SrF2 in Pnma by r2SCAN meta-GGA -> r2SCAN starting-point direct band gap 8.24 eV